Crystal, Space group, Theory, Result
Ca2PtP2, C2/m, r2SCAN, mean atoms-in-molecules (AIM) charge on Ca 1.44 e; mean atoms-in-molecules (AIM) charge on Pt -0.96 e; mean atoms-in-molecules (AIM) charge on P -0.96 e
RuIr2Zn, P4/mmm, r2SCAN, mean atoms-in-molecules (AIM) charge on Ru 0.35 e; mean atoms-in-molecules (AIM) charge on Ir -0.43 e; mean atoms-in-molecules (AIM) charge on Zn 0.52 e
HfCrP, Pnma, r2SCAN, mean atoms-in-molecules (AIM) charge on Hf 1.44 e; mean atoms-in-molecules (AIM) charge on Cr 0.41 e; mean atoms-in-molecules (AIM) charge on P -1.85 e
Sc5Ti3N8, R-3m, r2SCAN, mean atoms-in-molecules (AIM) charge on Sc 1.81 e; mean atoms-in-molecules (AIM) charge on Ti 1.93 e; mean atoms-in-molecules (AIM) charge on N -1.85 e
beta-sodium manganese pyrophosphate, -, r2SCAN+U, mean atoms-in-molecules (AIM) charge on Na 0.90 e; mean atoms-in-molecules (AIM) charge on Mn 1.61 e; mean atoms-in-molecules (AIM) charge on P 3.86 e; mean atoms-in-molecules (AIM) charge on O -1.59 e
CsErP2O7, P2_1/c, r2SCAN, mean atoms-in-molecules (AIM) charge on Cs 0.91 e; mean atoms-in-molecules (AIM) charge on Er 2.33 e; mean atoms-in-molecules (AIM) charge on P 3.88 e; mean atoms-in-molecules (AIM) charge on O -1.57 e
C3H15Cl3MnNO3P, P2_1, r2SCAN+rVV10, mean atoms-in-molecules (AIM) charge on Cl -0.76 e
C14H16F2N2O3, P-1, r2SCAN+rVV10, mean atoms-in-molecules (AIM) charge on C 0.47 e; mean atoms-in-molecules (AIM) charge on H 0.06 e; mean atoms-in-molecules (AIM) charge on O -1.21 e; mean atoms-in-molecules (AIM) charge on N -1.27 e; mean atoms-in-molecules (AIM) charge on F -0.69 e
TaV5Cr6, Cmmm, r2SCAN, mean atoms-in-molecules (AIM) charge on Ta 0.04 e; mean atoms-in-molecules (AIM) charge on V 0.48 e; mean atoms-in-molecules (AIM) charge on Cr -0.41 e
Tm2Te4O11, C2/c, r2SCAN, mean atoms-in-molecules (AIM) charge on Tm 2.30 e; mean atoms-in-molecules (AIM) charge on Te 2.36 e; mean atoms-in-molecules (AIM) charge on O -1.28 e
Sr2Rh3As2, C2/m, r2SCAN, mean atoms-in-molecules (AIM) charge on Sr 1.35 e; mean atoms-in-molecules (AIM) charge on Rh -0.55 e; mean atoms-in-molecules (AIM) charge on As -0.53 e
MnSi4P4, P1, r2SCAN, mean atoms-in-molecules (AIM) charge on Mn 0.37 e; mean atoms-in-molecules (AIM) charge on Si 1.43 e; mean atoms-in-molecules (AIM) charge on P -1.53 e
Sr2NiFeO6, Fm-3m, r2SCAN+U, mean atoms-in-molecules (AIM) charge on Sr 1.63 e; mean atoms-in-molecules (AIM) charge on Ni 1.50 e; mean atoms-in-molecules (AIM) charge on Fe 1.97 e; mean atoms-in-molecules (AIM) charge on O -1.12 e
Rb5NpF9, Cmc21, r2SCAN+U, mean atoms-in-molecules (AIM) charge on Rb 0.90 e; mean atoms-in-molecules (AIM) charge on Np 2.82 e; mean atoms-in-molecules (AIM) charge on F -0.81 e
CdNi2TeO6, R3, r2SCAN+U, mean atoms-in-molecules (AIM) charge on Cd 1.38 e; mean atoms-in-molecules (AIM) charge on Ni 1.34 e; mean atoms-in-molecules (AIM) charge on Te 3.35 e; mean atoms-in-molecules (AIM) charge on O -1.23 e
VFe4Pd15, P4/mmm, r2SCAN, mean atoms-in-molecules (AIM) charge on V 1.29 e; mean atoms-in-molecules (AIM) charge on Fe 0.84 e; mean atoms-in-molecules (AIM) charge on Pd -0.31 e